## YRh5 (P6/mmm)
r2SCAN results
remark: has imaginary modes; without LO-TO splitting
highest Γ-point phonon frequency: 275 cm^-1